First-principles data

[LDA] Cu6S5Se [No. 21]: calculated E_gap = 0.00 eV
[PBEsol+DMFT] Pb2Mn2STe3 [No. 12], fixed Pb2Cd2STe3 cell: largest long-lived d-shell local moment in the paramagnetic state = 4.861 μ_B, largest unscreened (instantaneous) d-shell local moment = 4.876 μ_B
[GGA-PBEsol] MgScPt4Ge2 [Amm2]: DOS near E_F (about ±0.2 eV) = 0.311 states/eV per atom
[AM05] Ti3Co2Cu2 [No. 139], 3 GPa: DOS near E_F (about ±0.2 eV) = 0.875 states/eV per atom, spin polarisation of the electronic states near the Fermi level = -25.21 %, largest single-site spin moment (m_max) = 0.290 μ_B
[GGA-PBEsol] BaSrAu2Si2 [P-6m2]: DOS near E_F (about ±0.4 eV) = 0.600 states/eV per atom
[r²SCAN] Pt7In3 [No. 12], [010] axis strained uniaxially by -1.6%: lattice parameter a = 14.70 Å, b-axis length = 4.016 Å, lattice constant c = 5.752 Å, crystallographic density D_x = 17.20 g/cc, average nearest-neighbor distance = 2.792 Å, minimum first-shell distance around In = 2.770 Å
[LDA] dilithium disulfide [No. 194], biaxially strained by +1.5% in the (0001) plane: directionally averaged hole effective mass (harmonic mean) = 0.860 m_e
[r²SCAN] Lu2InSi2 [No. 71], fixed Lu2AlSi2 cell: DOS near E_F (about ±0.2 eV) = 0.335 states/eV per atom